According to r²SCAN shifted to the HSE06 gap + spin-orbit coupling, AlAgI4 (space group I-4) has an onset of direct absorption at 1 per μm of 3.86 eV, a theoretical onset above band gap of 0.03 eV, an onset of direct absorption at 10 per μm of 4.41 eV, a direct absorption at 589 nm of 0.00 per μm and an efficiency of an ideal solar cell 0.5 μm thick by direct absorption of 0.1 %.
At the r²SCAN level, RuMg2Si (space group P63/mmc) shows an elastic constant (C11) of 205 GPa, an elastic constant (C12) of 109 GPa, an elastic constant (C13) of 61.2 GPa, an elastic constant (C33) of 98.8 GPa and an elastic constant (C44) of 64.9 GPa.
According to r²SCAN, AlNb2Zr (space group Cmcm) has a permittivity at 633 nm (ε1) of -4.5 and a permittivity at 633 nm (ε2) of 21.
At the r²SCAN level, In4Sr5 (space group C2/m) shows a states at the Fermi level of 0.72 per eV per atom.
According to r²SCAN, Ni3Y2Si (space group P63/mmc) has a states at the Fermi level per eV per atom of its element (Y 4d) of 0.45, a states at the Fermi level per eV per atom of its element (Ni 3d) of 0.47 and a states at the Fermi level per eV per atom of its element (Si 3p) of 0.37.
At the r²SCAN+rVV10 level, Ac3PmCs4S8 (space group R-3m) shows an electron mass (in the ab plane) of 0.58 m_e and an electron mass (along c) of 0.65 m_e.
At the r²SCAN level, ZnAg2Ba3 (space group Pnma) shows a mean Bader charge (Ba) of 1.05 e, a mean Bader charge (Ag) of -1.27 e and a mean Bader charge (Zn) of -0.62 e.
According to r²SCAN, Sn3NiSc (space group Cmmm) has a states at the Fermi level per eV per atom of its element (Sc 3d) of 0.74, a states at the Fermi level per eV per atom of its element (Ni 3d) of 0.26, a states at the Fermi level per eV per atom of its element (Sn 5s) of 0.023 and a states at the Fermi level per eV per atom of its element (Sn 5p) of 0.15.